Hf<sub>0.5</sub>Zr<sub>0.5</sub>O<sub>2</sub>:Al (6.25 cat%) in the monoclinic P21/c phase with compensating V_O on 1.56% of sites, epitaxially strained to the (111) plane of the polar phase at +2% biaxial strain, in its own lowest-energy orientation, single Hf<sub>15</sub>Zr<sub>15</sub>Al<sub>2</sub>O<sub>63</sub> SQS; DFT (PBEsol) (remark: not checked against measurements); tr(ε^S)/3 (static, relative) 21.0; static permittivity normal to the film at fixed strain, with its long axis at about 55° to the film's normal, its twofold axis at about 55° to the film's normal and the normal within its obtuse angle 20.4; one third of the trace of the optical dielectric tensor 5.18; minimum principal static dielectric constant (clamped, constant strain) 17.4; second-largest principal static permittivity at constant strain 21.5; largest principal low-frequency dielectric constant, clamped (fixed strain) 24.2
HfO<sub>2</sub> in the tetragonal P42/nmc phase with 6.25% gadolinium and 6.25% niobium substitution on the cation sublattice, 0 GPa, Hf<sub>28</sub>Gd<sub>2</sub>Nb<sub>2</sub>O<sub>64</sub> quasirandom supercell, single configuration; DFT-LDA (remark: the same calculation in r2SCAN+rVV10 missed its lab check; linear only in small fields); tr(ε^S)/3 (static, relative) 45.8; minimum principal static dielectric constant (clamped, constant strain) 21.9; second-largest principal static permittivity at constant strain 48.7; largest principal low-frequency dielectric constant, clamped (fixed strain) 66.7
anatase TiO2 with 1 B for Ti and 1 F for O in 8 formula units, lowest arrangement found, stress-free, space group P1, the ideal anatase cell's axes a ≤ b, single domain at 0 K and fixed strain; DFT (PBEsol) (remark: the same calculation in r2SCAN+rVV10 missed its lab check; the cell is polar, so this may be a frozen ferroelectric's response); average static dielectric constant 39.1; ε<sub>a</sub>(0) 51.7; static dielectric tensor component ε<sub>bb</sub> 39.9; static dielectric constant along c 25.9
HfO<sub>2</sub>:Gd (12.5 cat%) in the monoclinic P21/c phase with compensating V_O on 3.12% of sites, epitaxially strained to the (111) plane of the polar phase at +2% biaxial strain, in its own lowest-energy orientation, single Hf<sub>28</sub>Gd<sub>4</sub>O<sub>62</sub> SQS; r²SCAN+rVV10 (remark: not checked against measurements); tr(ε^S)/3 (static, relative) 18.2; static permittivity normal to the film at fixed strain, with its long axis at about 55° to the film's normal, its twofold axis at about 55° to the film's normal and the normal within its obtuse angle 18.7; one third of the trace of the optical dielectric tensor 4.60; minimum principal static dielectric constant (clamped, constant strain) 15.8; second-largest principal static permittivity at constant strain 18.7; largest principal low-frequency dielectric constant, clamped (fixed strain) 19.9
perovskite SrTiO3, (001) film clamped to the lattice of CaRuO3, space group I4cm, pseudocubic axes a ≤ b, single domain at 0 K and fixed strain; DFT (PBEsol) (remark: the same calculation in r2SCAN+rVV10 missed its lab check; the cell is polar, so this may be a frozen ferroelectric's response; omits the quantum motion that keeps real SrTiO3 non-polar); average static dielectric constant 94.7; out-of-plane ε(0) 50.6; ε<sub>a</sub>(0) 117; static dielectric tensor component ε<sub>bb</sub> 117; static dielectric constant along c 50.6
Hf<sub>0.5</sub>Zr<sub>0.5</sub>O<sub>2</sub>:Sc (18.8 cat%) in the monoclinic P21/c phase with compensating V_O on 4.69% of sites, 0 GPa, Hf<sub>13</sub>Zr<sub>13</sub>Sc<sub>6</sub>O<sub>61</sub> quasirandom supercell, single configuration; hybrid DFT (HSE06); tr(ε^S)/3 (static, relative) 17.3; minimum principal static dielectric constant (clamped, constant strain) 15.4; second-largest principal static permittivity at constant strain 17.8; largest principal low-frequency dielectric constant, clamped (fixed strain) 18.8
Al,Ge-codoped polar orthorhombic (Pca2_1) ZrO<sub>2</sub> with Al on 12.5% and Ge on 6.25% of the cation sites and compensating vacancies on 3.12% of the O sites, 0 GPa, Zr<sub>26</sub>Al<sub>4</sub>Ge<sub>2</sub>O<sub>62</sub> quasirandom supercell, single configuration; DFT (r2SCAN) (remark: the polar phase is strongly distorted); tr(ε^S)/3 (static, relative) 26.1; ε<sub>11</sub>^S (static, a = long axis) 19.6; static dielectric constant along b at fixed strain 28.0; static k value along the polar c axis at fixed strain 30.8
Sc-doped polar orthorhombic (Pca2_1) HfO<sub>2</sub> with Sc on 6.25% of cation sites, compensating vacancies on 1.56% and uncompensated vacancies on 3.12% of the O sites, 0 GPa, Hf<sub>30</sub>Sc<sub>2</sub>O<sub>61</sub> quasirandom supercell, single configuration; DFT (PBEsol) (remark: not checked against measurements); tr(ε^S)/3 (static, relative) 22.6; one third of the trace of the optical dielectric tensor 5.55; ε<sub>11</sub>^S (static, a = long axis) 20.1; static dielectric constant along b at fixed strain 24.1; static k value along the polar c axis at fixed strain 23.4